First-principles data

Ge(100)(2×1) with two H atoms per dimer (one on each Ge), etch step (*Ge)2(*GeH)Ge(OCH3) + HF(g) → (*Ge)2GeF(OCH3) + *GeH2 (HF breaking the Ge-Ge dimer bond), 1.28 nm² surface cell
functional: r2SCAN+rVV10
Ge-F distance at the transition state (a bond that the reaction forms): 2.38 Å
Ge-H distance at the transition state (a bond that the reaction forms): 2.04 Å
scissile F–H bond length in the transition structure: 1.00 Å
scissile Ge–Ge bond length in the transition-state geometry: 3.43 Å